Computed values

[TASK] interstitial C near the interface of SiO₂ on the polar faces of 4H-SiC, C-face (0001̄) 4H-SiC/a-SiO₂ interface 2, 2.2 Å into the SiO₂, 2 O + 1 Si bonds when charged +2, 1 O + 2 Si bonds when charged -2 (remark: one site in one model; one charge is only metastable; includes a wider rearrangement of the stack; the same calculation in HSE06 missed its lab check): +2/+1 trap level above the valence band edge of 4H-SiC = -0.08 eV, 0/-1 trap level above the valence band edge of 4H-SiC = 3.16 eV